Calculated properties

At the r2SCAN+rVV10 level, the etch step (*Ge)2GeF2 + HCl(g) → (*Ge)GeClF2 + *GeH (HCl breaking the Ge-Ge back bond; once the site has reacted with 1 F2) on Ge(100)-(2×1), with one F on each dimer atom (1.28 nm² cell) shows a ZPE correction to Ea (adsorbed state → TS) of -0.10 eV, a zero-point energy correction to the TS energy with respect to the isolated reactants of -0.04 eV, a ΔZPE_ads (before reaction) of 0.06 eV and a ΔE_ZPE for forming the product from the separated reactants of 0.05 eV.

According to r2SCAN+rVV10, the reaction N-H* + Sn(tBu)(NMe2)3 → N-Sn(tBu)(NMe2)2* + HNMe2 (first ligand exchange) on β-Si3N4(0001) with 6.0 NH2 and 6.0 NH per nm² (1.50 nm² cell) has a ΔZPE (adsorbed reactants → transition state) of -0.11 eV, a ZPE correction to the TS energy (relative to separated reactants) of -0.09 eV, a ΔE_ZPE for reactant adsorption before reaction of 0.02 eV and a zero-point vibrational energy (ZPVE) correction to the energy of reaction, from separated reactants to separated products of 0.04 eV.

At the r2SCAN+rVV10 level, the ligand transfer F* + SiCl3(CH3) → Cl* + SiFCl2(CH3), which hands Cl to a top Hf atom (originally bonded to 6 F) on HfF4(100) (1.52 nm² surface cell) shows a ΔZPE of activation from the adsorbed state of 0.00 eV, a ZPE correction to the transition-state energy (vs. separated reactants) of 0.03 eV, a zero-point vibrational energy correction to the adsorption energy before reaction of 0.03 eV and a change in zero-point energy from the separated reactants to the separated products of 0.01 eV.

At the r2SCAN+rVV10 level, the reaction B(C2H5)3(g) → B(C2H5)2* + C2H5* (dissociative adsorption; B(C2H5)2 goes to the Ga adatom and C2H5 to the Ga rest atom) at an adatom and the nearest rest atom (bare Ga and bare Ga) on clean GaN(0001)-2×2 with Ga adatoms (1.05 nm² cell) shows a zero-point vibrational energy (ZPVE) correction to the barrier height, measured from the adsorbed state of -0.06 eV, a ZPE correction to the transition state energy, referenced to the separated reactants of -0.11 eV, a ΔE_ZPE of adsorption, prior to reaction of -0.04 eV and a difference in zero-point energy between the product and the separated reactants (product minus reactants) of -0.06 eV.

According to r2SCAN+rVV10, the ligand transfer F* + Zn(CH3)2 → CH3* + ZnF(CH3), which hands CH3 to a top Zr atom (originally bonded to 6 F) on β-ZrF4(100) slab (1.54 nm² surface cell) (remark: the saddle covers only part of the step; the saddle may be that of another motion) has a ΔZPE of activation from the adsorbed state of -0.01 eV and a ZPE correction to the transition-state energy (vs. separated reactants) of 0.06 eV.

At the r2SCAN+rVV10 level, the etch step (*C)CH3 + H(g) → *C• + CH4(g) (H• breaking the last C-C back bond; once the site has reacted with 2 H2) on 2×1 dimer-reconstructed diamond(100) surface, one H per dimer atom (1.01 nm² surface cell) shows a ΔZPE of activation from the adsorbed state of -0.03 eV, a ZPE correction to the transition-state energy (vs. separated reactants) of 0.00 eV, a zero-point vibrational energy correction to the adsorption energy before reaction of 0.02 eV and a change in zero-point energy from the separated reactants to the separated products of 0.08 eV.

At the r2SCAN+rVV10 level, the reaction Zr-O-H* + SiMe3(NMe2) → Zr-O-SiMe3* + HNMe2 (next cycle's ligand exchange; following O-H* + ZrCl4 → O-ZrCl3* + HCl and then O-ZrCl3* + H2O → O-ZrCl2(OH)* + HCl and then O-ZrCl2(OH)* + H2O → O-ZrCl(OH)2* + HCl and then O-ZrCl(OH)2* + H2O → O-Zr(OH)3* + HCl; the grafted Zr is bonded to one O and one OH of the surface) on α-cristobalite SiO2(101) with a single-silanol density of 4.9 nm⁻² (1.63 nm² supercell) shows a ΔZPE (adsorbed reactants → transition state) of 0.09 eV, a ZPE correction to the TS energy (relative to separated reactants) of 0.09 eV, a ΔE_ZPE for reactant adsorption before reaction of 0.00 eV and a zero-point vibrational energy (ZPVE) correction to the energy of reaction, from separated reactants to separated products of 0.10 eV.

According to r2SCAN+rVV10, the reaction N-AlMe2* + H → N-AlMe(CH2)* + H2 (hydrogen abstraction by a radical; following N-H* + AlMe3 → N-AlMe2* + CH4; the grafted Al is bonded to one N and one NH2 of the surface) on AlN(10-10), with one NH2 on each top Al and one H on each top N (0.93 nm² cell) has a ΔZPE (adsorbed reactants → transition state) of -0.14 eV and a ΔE_ZPE for reactant adsorption before reaction of 0.09 eV.

At the r2SCAN+rVV10 level, the reaction O-H* + Sn(iPr)(NMe2)3 → O-Sn(iPr)(NMe2)2* + HNMe2 (first ligand exchange) on β-phase Ga2O3(010) surface after hydroxylation, with areal densities of 5.8 nm⁻² for terminal OH and 5.8 nm⁻² for bridging OH (1.37 nm² surface cell) shows a zero-point vibrational energy (ZPVE) correction to the barrier height, measured from the adsorbed state of -0.09 eV, a ZPE correction to the transition state energy, referenced to the separated reactants of -0.06 eV, a ΔE_ZPE of adsorption, prior to reaction of 0.03 eV and a zero-point correction to ΔE_rxn, from the separated reactants to the separated products of 0.01 eV.

According to r2SCAN+rVV10, the ligand transfer F* + AlCl(CH3)2 → CH3* + AlFCl(CH3), which hands CH3 to the added Zn atom (originally bonded to 5 F) on ZnF2(110) with one added ZnF2 unit (1.65 nm² cell) has a ΔZPE of activation from the adsorbed state of -0.01 eV, a ZPE correction to the transition-state energy (vs. separated reactants) of 0.01 eV and a zero-point vibrational energy correction to the adsorption energy before reaction of 0.03 eV.

According to r2SCAN+rVV10, the etch step (*Br)2(*O)2(*OH)Zn → the surface without it + ZnBr2(g) (ZnBr2 leaving; once the site has reacted with 2 HBr) on clean wurtzite ZnO(10-10) surface (1.34 nm² surface cell) (remark: it's only for a move to another site; the saddle may be that of another motion) has a ZPE correction to the activation energy of -0.01 eV.

At the r2SCAN+rVV10 level, the etch step (*Si)3Si(OH) + HF(g) + H2O(g) → (*Si)3SiF + H2O(g) + H2O(g) (HF replacing OH, with H2O as the proton's relay) on Si(111), with one OH on each top Si atom (1.15 nm² cell) shows a ZPE correction to Ea (adsorbed state → TS) of 0.02 eV, a zero-point energy correction to the TS energy with respect to the isolated reactants of 0.20 eV, a ZPE correction to the coadsorption energy of both molecules before reaction of 0.18 eV and a change in zero-point energy from isolated reactants to isolated products of 0.02 eV.

At the r2SCAN+rVV10 level, the reaction O-H* + Si(OMe)4 → O-Si(OMe)3* + MeOH (first ligand exchange) on hydroxylated α-Al2O3(0001) surface bearing 15.3 bridging OH per nm² (1.37 nm² supercell) shows a ΔZPE (adsorbed reactants → transition state) of -0.13 eV, a ZPE correction to the TS energy (relative to separated reactants) of -0.12 eV, a ΔE_ZPE for reactant adsorption before reaction of 0.01 eV and a zero-point vibrational energy (ZPVE) correction to the energy of reaction, from separated reactants to separated products of -0.06 eV.

At the r2SCAN+rVV10 level, the reaction C2H5* + H* → C2H6(g) (recombinative desorption) at two bonded surface atoms (In-C2H5 and N-H) on otherwise clean InN(10-10) (1.61 nm² cell) shows a zero-point energy correction to the activation energy of -0.15 eV and a ΔZPE of reaction (to separated products) of -0.03 eV.

At the r2SCAN+rVV10 level, the reaction SiHCl3(g) → SiCl3* + H* (dissociative adsorption; SiCl3 goes to the Sn atom and H to the Ge atom) at the two atoms of one dimer (bare Ge and bare Sn) on clean Ge(001)-(2×1) (2.56 nm² surface cell) shows a zero-point vibrational energy (ZPVE) correction to the barrier height, measured from the adsorbed state of -0.08 eV, a ZPE correction to the transition state energy, referenced to the separated reactants of -0.07 eV, a ΔE_ZPE of adsorption, prior to reaction of 0.01 eV and a difference in zero-point energy between the product and the separated reactants (product minus reactants) of -0.01 eV.

At the r2SCAN+rVV10 level, the reaction H2O(g) → OH* + H* (dissociative adsorption; OH goes to the In atom and H to the As atom) at two bonded surface atoms (bare In and bare As) on clean InAs(110) (1.57 nm² cell) shows a zero-point vibrational energy (ZPVE) correction to the barrier height, measured from the adsorbed state of -0.18 eV, a ZPE correction to the transition state energy, referenced to the separated reactants of -0.09 eV, a ΔE_ZPE of adsorption, prior to reaction of 0.09 eV and a difference in zero-point energy between the product and the separated reactants (product minus reactants) of -0.04 eV.

At the r2SCAN+rVV10 level, the reaction SiH3(NiPr2) → SiH3* + NiPr2* (dissociative adsorption) on W(110) surface, no adsorbates or surface termination groups (1.13 nm² surface cell) shows a zero-point vibrational energy (ZPVE) correction to the barrier height, measured from the adsorbed state of -0.02 eV, a ZPE correction to the transition state energy, referenced to the separated reactants of -0.09 eV, a ΔE_ZPE of adsorption, prior to reaction of -0.07 eV and a difference in zero-point energy between the product and the separated reactants (product minus reactants) of -0.08 eV.

At the r2SCAN+rVV10 level, the reaction N2H4 → NHNH2* + H* (dissociative adsorption) on clean anatase TiO2(101) (1.16 nm² supercell) shows a ΔZPE (adsorbed reactants → transition state) of -0.17 eV, a ZPE correction to the TS energy (relative to separated reactants) of -0.08 eV, a ΔE_ZPE for reactant adsorption before reaction of 0.09 eV and a ZPE(product) − ZPE(separated reactants) of 0.01 eV.

According to r2SCAN+rVV10, the reaction SiH3(NiPr2) → SiH3* + NiPr2* (dissociative adsorption) on bare monoclinic HfO2(-111) (1.31 nm² supercell) has a ΔZPE (adsorbed reactants → transition state) of -0.01 eV, a ZPE correction to the TS energy (relative to separated reactants) of 0.02 eV, a ΔE_ZPE for reactant adsorption before reaction of 0.02 eV and a ZPE(product) − ZPE(separated reactants) of 0.02 eV.

According to r2SCAN+rVV10, the etch step *RhF3 + *F → RhF4(g) (the Rh is an adatom, and takes F from the terrace) on Rh(111) at a terrace loading of 1.0 F/nm² (0.99 nm² surface cell) (remark: r2SCAN+rVV10's magnetism here may be an artefact; the initial surface has a lower form) has a ZPE correction to the activation energy of -0.02 eV.

According to r2SCAN+rVV10, the etch step *RuF4 + *F → RuF5(g) (the Ru is an adatom, and takes F from the terrace) on Ru(10-10) at a terrace loading of 4.4 F/nm² (0.92 nm² surface cell) (remark: its electronic state is in doubt; other bonds change too; r2SCAN+rVV10's magnetism here may be an artefact) has a ZPE correction to the activation energy of -0.02 eV.

At the r2SCAN+rVV10 level, the reaction O-H* + InMe3 → O-InMe2* + CH4 (first ligand exchange) on hexagonal La2O3(0001) hydroxylated to 10.0 OH/nm² (1.20 nm² surface cell) shows a zero-point vibrational energy (ZPVE) correction to the barrier height, measured from the adsorbed state of -0.06 eV, a ZPE correction to the transition state energy, referenced to the separated reactants of -0.01 eV and a ΔE_ZPE of adsorption, prior to reaction of 0.04 eV.

According to r2SCAN+rVV10, the ligand transfer F* + SiHCl(CH3)2 → Cl* + SiHF(CH3)2, which hands Cl to a top Sc atom (originally bonded to 5 F) on ScF3(100) (5-fold-coordinated site) (1.62 nm² surface cell) has a ΔZPE of activation from the adsorbed state of 0.00 eV, a ZPE correction to the transition-state energy (vs. separated reactants) of 0.04 eV, a zero-point vibrational energy correction to the adsorption energy before reaction of 0.04 eV and a change in zero-point energy from the separated reactants to the separated products of 0.01 eV.

According to r2SCAN+rVV10, the etch step CF4(g) → CF3 (on 2 Ru) + F (on 1 Al and 1 Ru) (CF4 breaking its C-F bond) on clean (110) surface of RuAl (1.00 nm² surface cell) (remark: r2SCAN+rVV10's magnetism here may be an artefact) has a ΔZPE of activation from the adsorbed state of -0.09 eV, a ZPE correction to the transition-state energy (vs. separated reactants) of -0.08 eV and a zero-point vibrational energy correction to the adsorption energy before reaction of 0.01 eV.

At the r2SCAN+rVV10 level, the reaction InMe3 → InMe2* + Me* (dissociative adsorption) on bare monoclinic ZrO2(-111) (1.33 nm² supercell) (remark: the saddle may be that of another motion) shows a ΔZPE (adsorbed reactants → transition state) of -0.02 eV and a ZPE correction to the TS energy (relative to separated reactants) of -0.02 eV.

At the r2SCAN+rVV10 level, the etch step *TaOCl + *Cl → TaOCl2(g) (the Ta is an adatom, and takes Cl from the terrace) on Ta(110) at a terrace loading of 0.8 Cl/nm² (1.23 nm² surface cell) shows a ZPE correction to the activation energy of -0.01 eV.

At the r2SCAN+rVV10 level, the reaction PH3(g) + Cl* → PH2* + HCl(g) (exchange with a surface group; the molecule's H atom bonds to the surface group's Cl atom, and the rest of the molecule stays on the surface) at a surface Ga atom on otherwise clean GaP(001)-(2×4) with mixed dimers (H on an adjacent P atom, 2.36 nm² surface cell) shows a ΔZPE (adsorbed reactants → transition state) of -0.08 eV, a ZPE correction to the TS energy (relative to separated reactants) of -0.02 eV, a ΔE_ZPE for reactant adsorption before reaction of 0.07 eV and a zero-point vibrational energy (ZPVE) correction to the energy of reaction, from separated reactants to separated products of -0.03 eV.

At the r2SCAN+rVV10 level, the reaction GeH4(g) → GeH3* + H* (dissociative adsorption; GeH3 goes to the Ga atom and H to the Sb atom) at two bonded surface atoms (bare Ga and bare Sb) on GaSb(110) surface without adsorbates (1.58 nm² surface cell) shows a zero-point vibrational energy (ZPVE) correction to the barrier height, measured from the adsorbed state of -0.08 eV, a ZPE correction to the transition state energy, referenced to the separated reactants of -0.06 eV, a ΔE_ZPE of adsorption, prior to reaction of 0.02 eV and a difference in zero-point energy between the product and the separated reactants (product minus reactants) of -0.01 eV.

At the r2SCAN+rVV10 level, the etch step *Ga + *AsH + HF(g) + NH3(g) → *Ga-F + *AsH-H + NH3(g) (HF splitting its H-F bond over Ga and AsH, with NH3 as the proton's relay) on (110) surface of GaAs capped with one OH on each top-layer Ga and one H on each top-layer As (1.35 nm² surface cell) (remark: the surface is metastable, as it has a lower form) shows a zero-point correction to the activation barrier (from an intermediate) of -0.23 eV, a ZPE correction to the transition-state energy (vs. separated reactants) of 0.04 eV and a ZPE correction to the coadsorption energy of the two reactant molecules before reaction of 0.17 eV.

According to r2SCAN+rVV10, the ligand transfer F* + Al(CH3)3 → CH3* + AlF(CH3)2, which hands CH3 to a top Hf atom (originally bonded to 6 F) on HfOF2 in the amorphous phase (1.39 nm² surface cell) (remark: one site of one small amorphous model) has a ΔZPE of activation from the adsorbed state of -0.01 eV, a ZPE correction to the transition-state energy (vs. separated reactants) of 0.08 eV, a zero-point vibrational energy correction to the adsorption energy before reaction of 0.09 eV and a change in zero-point energy from the separated reactants to the separated products of -0.01 eV.

At the r2SCAN+rVV10 level, the etch step *InBr + Br2(g) → *InBr-Br + Br (on 1 P), where Br is shared with In (Br2 splitting its Br-Br bond; once the site has reacted with 1 Br2) on clean (110) surface of InP (1.47 nm² surface cell) (remark: the saddle covers only a later part of the step) shows a ZPE correction to the activation energy (from the start of the reaction path) of -0.01 eV and a ZPE correction to the transition-state energy (vs. separated reactants) of 0.01 eV.

At the r2SCAN+rVV10 level, the reaction AlMe3 → AlMe2* + Me* (dissociative adsorption) on bare monoclinic WO3(001) (1.08 nm² surface cell) (remark: charge probably enters the slab's conduction band, so it's sensitive to the k-mesh and method) shows a zero-point vibrational energy (ZPVE) correction to the barrier height, measured from the adsorbed state of 0.05 eV and a ΔE_ZPE of adsorption, prior to reaction of 0.05 eV.